DFT results

According to r2SCAN on HSE06 geometries, Cu incorporated on the Ga sublattice (Cu$_{\mathrm{Ga}}$) in wurtzite GaN (#186) (charge 0, spin 1, about Cs symmetry, nucleus: Ga with 4 N at 1.94 to 1.95 Å, 3.23 Å from the atom with the most spin, mean of 2 alike) (remark: the isotropic part lacks core polarization; in a test radical the isotropic part was over 25% off the all-electron value) has an isotropic ⁶⁹Ga hyperfine coupling a of -27.2 MHz and an axial ⁶⁹Ga hyperfine coupling b (A∥ = a + 2b) of -0.63 MHz.